DFT results

At the DFT (PBEsol) level, Ag2Sb2SeS5 in Cm shows an average volume per atom of 24 Å3/atom.
According to r2SCAN+D3(BJ), Ti3SSe5 in Cm has an average volume per atom of 21 Å3/atom.